DFT results

compound & space group & theory & random-phase approximation (RPA) energy referenced to the alternative crystal structure [meV per atom] \\
\hline
MgNb2O6 & Pbcn & the RPA on two polymorphs (on r2SCAN's orbitals) & -53 \\